Compound & Space group & Theory & Result \\
\hline
Ta$_5$CrRu$_4$ & P4/mmm & r2SCAN & optical dielectric constant (real part, 633 nm) 10; imaginary part of the dielectric constant at a wavelength of 633 nm 26 \\
Ba$_2$Ca$_3$Sb$_4$ & P2$_1$/c & r2SCAN+rVV10 & second-order elastic constant C$_{11}$ 63.9 GPa; second-order elastic constant C$_{12}$ 23.8 GPa; second-order elastic constant C$_{13}$ 24.5 GPa; second-order elastic constant C$_{22}$ 59.7 GPa; second-order elastic constant C$_{23}$ 18.0 GPa; second-order elastic constant C$_{33}$ 68.7 GPa \\
LaAg$_8$Se$_6$ & R-3 & r2SCAN & N_4d(E$_F$) of Ag in states/(eV·Ag atom) 0.18; N_5d(E$_F$) of La in states/(eV·La atom) 0.11; N_4f(E$_F$) of La in states/(eV·La atom) 0.18; N_4p(E$_F$) of Se in states/(eV·Se atom) 0.84 \\
NpSn$_2$Cl$_8$ & C2/m & r2SCAN+rVV10 shifted to the HSE06 gap & computed blueshift of the absorption onset from the bandgap 0.18 eV; direct-transition absorption onset at α = 10 × 10⁴ cm⁻¹ 3.33 eV; linear absorption coefficient (direct transitions, 589 nm) 0.00 per μm; η$_{max}$ of an ideal 0.5 μm thick solar cell (direct transitions only) 7.0 % \\
Rb$_2$LiNp$_2$S$_6$ & C2/m & r2SCAN+rVV10 & energy offset ΔE to the next same-spin valence band 0.24 eV \\
Ag6Au2In & C2/c & r2SCAN & formation energy per atom -0.04 eV atom⁻¹ \\
K$_2$SnI$_2$Br$_2$ & C2/m & r2SCAN+rVV10 & electron effective mass for density of states calculations 0.90 m₀; effective density of states at the conduction band edge at 300 K 2.1e+19 cm^-3; energy distance from the lowest conduction band to the next 0.80 eV; valence-band hole effective mass 1.0 m₀; valence band DOS mass 2.0 m₀; N$_V$ (300 K) 6.9e+19 cm^-3 \\
LaCrF$_6$ & R-3m & r2SCAN+U & volume 12.2 A^3/atom \\
CuFeIBr3 & P1 & r2SCAN+U+rVV10 & total magnetic moment per atom 0.00 Bohr magnetons per atom \\
lanthanum scandate & I4/mcm & r2SCAN + SOC & split-off energy Δ$_{so}$ 0.061 eV; spin-splitting energy ΔE (VB) 0.00 meV; VB spin-splitting coefficient α 0.00 eV Å; conduction-electron spin splitting 0.00 meV; CB spin-splitting coefficient α 0.00 eV Å \\
LaNiAg2 & Cmcm & r2SCAN & ratio of absorption cross-section to particle volume for a small sphere suspended in water at wavelengths of 400 to 700 nm 20 μm²/μm³; ratio of absorption cross-section to particle volume for a small sphere suspended in water at wavelengths of 700 to 1350 nm 6.1 μm²/μm³ \\
ScNb$_5$ & Cmmm & r2SCAN & Bader volume averaged over Sc sites 11.6 Å³; Bader volume averaged over Nb sites 20.2 Å³ \\
FrCa$_2$Ta$_3$O$_{10}$ & P4/mmm & r2SCAN & effective mass of electrons 0.45 m₀ \\
Ba2LaInSe4 & P2/m & r2SCAN+rVV10 & elastic shear modulus 21.7 GPa; Young modulus 55.4 GPa; transverse contraction ratio 0.28; D$_{calc}$ 5.29 g/cm³; bulk modulus 41.6 GPa; universal anisotropy index A^U 1.5 \\
MgAg$_2$Ga$_2$ & R-3m & r2SCAN & silver 4d occupation number per atom 9.8; occupied Ag 4d band center relative to the Fermi level -5.36 eV; gallium 4s occupation number per atom 1.5; occupied Ga 4s band center relative to the Fermi level -6.19 eV; gallium 4p occupation number per atom 2.6; occupied Ga 4p band center relative to the Fermi level -3.43 eV \\
TiFePtZn & F-43m & r2SCAN & computed VBM–CBM gap 0.00 eV \\
ZrPd2Ag & Pmmn & r2SCAN & imaginary part of the interband dielectric function at 3 eV 17; imaginary part of the interband dielectric function at 5 eV 10 \\
BaSrZn$_3$ & Cmcm & r2SCAN+rVV10 & bare intraband plasma frequency ħω_p 3.61 eV; smallest eigenvalue of the unscreened plasma frequency tensor 2.49 eV; lowest plasmon energy 9.64 eV; plasmonic FOM (−Re ε/Im ε) at 633 nm 1.3; solar absorptance of an opaque sample 32 %; light transmittance τ$_v$ of a 10 nm layer 47 % \\
Ca$_2$LaMg & I4/mmm & r2SCAN & d(log moment)/d(log volume) 0.68; bulk modulus 23.7 GPa \\
Na$_2$TiSe$_3$ & C2/m & r2SCAN & m$_h$* along a 0.27 m₀; effective mass of holes in the b direction 0.74 m₀; out-of-plane hole effective mass (⊥ ab) 5.1 m₀ \\
BaCa$_2$P$_2$ & P-3m1 & r2SCAN+rVV10 & effective mass of electrons 0.62 m₀ \\
BaNiFeF$_7$ & Cc & r2SCAN+U & electric field gradient V$_{zz}$ at Ba -6.95 ×10²¹ V/m²; η$_Q$(Ba) 0.63; Ba quadrupolar coupling constant C$_Q$ (absolute value) 39.7 MHz; maximum barium nuclear quadrupole resonance (NQR) frequency 21.1 MHz; electric field gradient V$_{zz}$ at Ni -2.26 ×10²¹ V/m²; η$_Q$(Ni) 0.14 \\
In$_2$Ga$_4$Bi & P2/m & r2SCAN & imaginary part of the interband dielectric function at 3 eV 6.6; imaginary part of the interband dielectric function at 5 eV 1.8 \\
Rb$_2$Am$_3$O$_6$ & C2/m & r2SCAN & volume 19.8 A^3/atom \\